Calculated properties

## CaMgGe (No. 129), (001) facet, thickness t = 14.6 Å
DFT (r2SCAN) results
surface energy: 0.57 J/m²

## Ge3C2 (No. 44), (110) facet, thickness t = 8.1 Å
hybrid DFT (HSE06) results
theoretical band gap: 0.48 eV

## Ta3Mo3C4 (P4mm), (110) surface, 6.6 Å film
DFT (r2SCAN) results
density of states within about 0.2 eV of the Fermi level: 0.488 states/eV per atom

## NiP2 (No. 58), Co_Ni, 1 in every 8 substituted
DFT (r2SCAN) results
density of states within about 0.4 eV of the Fermi level: 0.176 states/eV per atom

## VOF (No. 92)
DFT (r2SCAN) results
net magnetic moment: 0.67 μB per atom

## La3B2N4 (No. 71), (100) facet, thickness t = 5.4 Å
r2SCAN+SOC results
remark: doubtful: the cells may differ in a second way, such as a distortion that only some of them made, so their differences needn't come from the stated change
work function: 3.09 eV

## Pt4In (No. 87), (100) facet, thickness t = 6.3 Å
DFT (PBEsol) results
surface energy: 1.82 J/m²

## RbScPo2 (R-3m)
hybrid DFT (HSE06) results
elastic constant C44: 17.46 GPa
Poisson's ratio (Hill average): 0.252
longitudinal speed of sound in a polycrystal: 2.846 km/s
transverse speed of sound in a polycrystal: 1.640 km/s
elastic Debye temperature: 163.0 K

## WFe4Zn (F-43m), neutral Fe vacancy, 24-atom cell, from the pure elements
r2SCAN+rVV10 results
formation energy: 1.52 eV

## ZrGeSeTe3 (Cmc21), sheet, 2 layers
DFT-LDA results
mean electron effective mass: 0.41 electron masses

## Cr23C6 (Fm-3m)
hybrid DFT (HSE06) results
density of states within about 0.4 eV of the Fermi level: 0.498 states/eV per atom

## Ga3Al2BAs6 (No. 156), Ge_Al (site 1 of 2), 1 in every 6 substituted
PET-OMat-S (machine-learned potential) results
substitution energy: 1.34 eV